Computed values

Cu_4 on θ-TaN(0001) terminated by 1 ML NH at the next N sites, unreacted on the surface
functional: r2SCAN+rVV10
remark: this method missed its lab check; rests on an intact structure that is metastable against reacting with the surface; the program warned about an electronic state; the slab's magnetism may be an artefact; the flat form may be barely stable, or a saddle; an idealized termination
energy of the heaped or upright form relative to the flat-lying form: -1.67 eV

Nb4 cluster adsorbed on clean TiC(100), unreacted on the surface
functional: r2SCAN+rVV10
remark: this method missed its lab check; the heaped form may be barely stable, or a saddle
energy of the heaped or upright form relative to the flat-lying form: 2.81 eV

indium cluster (n = 5) on a monolayer MoSe2 support, unreacted on the surface
functional: rev-vdW-DF2
remark: the same calculation in r2SCAN+rVV10 missed its lab check; a larger cell may hold a lower, longer shape
energy of the heaped or upright form relative to the flat-lying form: 0.12 eV

a 5-atom Zn cluster on α-cristobalite SiO2(101) with 2.4 OSiMe3 and 2.4 OH per nm², unreacted with the surface
functional: rev-vdW-DF2
remark: the same calculation in r2SCAN+rVV10 missed its lab check; an atom lies within the surface; the flat form may be barely stable, or a saddle; the flat form isn't level
energy of the heaped or upright form relative to the flat-lying form: -0.43 eV